First-principles data

## alpha-germanium, substitutional indium impurity next to a substitutional sulfur impurity (In_Ge–S_Ge), at the measured lattice, charge 0, spin 1/2, about C3v symmetry, nucleus: S with 3 Ge at 2.47 to 2.48 Å and 1 In at 2.65 Å, part of the defect, 2.47 Å from the atom with the most spin
r²SCAN on HSE06 geometries results
remark: the cell is far too small for this state; sensitive to the k-mesh
³³S NQCC: 12.7 MHz
∫(ρ↑ − ρ↓) dV over the atom's Voronoi cell: 0.051 electrons

## boron nitride (space group F-43m), sulfur substitutional on nitrogen next to a boron vacancy (S_N–V_B), charge -1, spin 1/2, about C3v symmetry, nucleus: S with 3 B at 1.84 Å, part of the defect and with the most spin
DD-PBE0 on HSE06 geometries results
³³S NQCC: -6.97 MHz
∫(ρ↑ − ρ↓) dV over the atom's Voronoi cell: 0.322 electrons

## wurtzite gallium mononitride (space group P6_3mc), lithium substitutional on gallium next to a sulfur substitutional on nitrogen (Li_Ga–S_N), charge 0, spin 1/2, about Cs symmetry, nucleus: S with 3 Ga at 2.23 to 2.25 Å and 1 Li at 2.25 Å, part of the defect, 3.19 Å from the atom with the most spin
HSE06 results
³³S NQCC: 7.89 MHz
asymmetry parameter of the electric-field-gradient (EFG) tensor: 0.24
∫(ρ↑ − ρ↓) dV over the atom's Voronoi cell: 0.029 electrons
s-orbital spin population in the atom's PAW sphere: 0.003 electrons
atomic p spin population ρp (PAW sphere): 0.021 electrons

## monoclinic hafnium(IV) oxide (space group P2_1/c), indium substitutional on hafnium next to a sulfur substitutional on oxygen (In_Hf–S_O), charge 0, spin 1/2, on the O site with 3 Hf at a mean 2.08 Å, about C1 symmetry, nucleus: S with 1 In at 2.36 Å, 2 O at 2.36 to 2.62 Å and 3 Hf at 2.46 to 2.84 Å, part of the defect and with the most spin
HSE06 results
remark: this charge is never the stable one
³³S NQCC: -29.0 MHz
asymmetry parameter of the electric-field-gradient (EFG) tensor: 0.31
∫(ρ↑ − ρ↓) dV over the atom's Voronoi cell: 0.474 electrons
s-orbital spin population in the atom's PAW sphere: 0.014 electrons
atomic p spin population ρp (PAW sphere): 0.310 electrons
d contribution to the site's PAW-sphere spin magnetisation: 0.005 electrons